[PET-OMAD-S (machine-learned potential)] Nb3InN4 (space group Pm-3m, cubic): compression modulus = 237 GPa